DFT results

MEAM (force field) gives CrCo2 [I4/mmm] a wavenumber of the lowest-lying optical phonon at the Brillouin zone centre (negative if imaginary) of 102.8 cm⁻¹.

EAM (force field) gives PdPtNi2 [Pmm2] a wavenumber of the lowest-lying optical phonon at the Brillouin zone centre (negative if imaginary) of 84.13 cm⁻¹.

MACE-MPA-0 (machine-learned potential) predicts that ordered Mg0.5Zn0.5O [R3m] (+1.5% (0001) biaxial strain) has a wavenumber of the lowest-lying optical phonon at the Brillouin zone centre (negative if imaginary) of 119.9 cm⁻¹.

MACE-MPA-0 (machine-learned potential) predicts that CsRbAgAuCl6 [F-43m] has a wavenumber of the lowest-lying optical phonon at the Brillouin zone centre (negative if imaginary) of -133.7 cm⁻¹.